Simulation summary

MoTaW$_{14}$ (I$\bar{4}$2m) / PET-OMat-S (machine-learned potential) / bulk modulus 276 GPa